{"formula": "PdRaO2", "sg": "Cmcm, no. 63", "xc": "r²SCAN", "nearest-neighbour Pd–O distance [Å]": 2.05, "nearest-neighbour Ra–O distance [Å]": 2.77}
{"formula": "Pb2VBr6", "sg": "R-3", "xc": "r²SCAN+U+rVV10", "electron effective mass in the ab plane [m_e]": 0.49, "electron m* (∥ c) [m_e]": 0.47}
{"formula": "GdRb2F5", "sg": "Pnma, no. 62", "xc": "r²SCAN", "Bader partial charge averaged over Rb sites [e]": 0.90, "Bader partial charge averaged over Gd sites [e]": 2.32, "Bader partial charge averaged over F sites [e]": -0.83}
{"formula": "CsLuS2", "sg": "P63/mmc", "xc": "HSE06", "calculated bandgap [eV]": 3.04}
{"formula": "Pd2Ta", "sg": "Immm, no. 71", "xc": "r²SCAN", "second-order elastic constant C44 [GPa]": 125, "second-order elastic constant C55 [GPa]": 62.7, "second-order elastic constant C66 [GPa]": 125}
{"formula": "NiCa8N2", "sg": "C2/m, no. 12", "xc": "r²SCAN", "Ni local moment [μB]": 0.09}
{"formula": "MnAs2Se4", "sg": "C2/m, no. 12", "xc": "r²SCAN+rVV10", "Bader partial charge averaged over Mn sites [e]": 1.16, "Bader partial charge averaged over As sites [e]": 0.61, "Bader partial charge averaged over Se sites [e]": -0.60}
{"formula": "Sn4Pd2Sb", "sg": "R-3m, no. 166", "xc": "r²SCAN", "remark": "metallic, and in good metals electrons carry most of the heat", "bulk-to-shear modulus ratio": 4.52, "P-wave velocity VP [km/s]": 3.56, "shear wave velocity [km/s]": 1.47, "Debye sound velocity vD [km/s]": 1.66, "Debye temperature [K]": 171, "minimum phonon thermal conductivity [W/(m K)]": 0.43}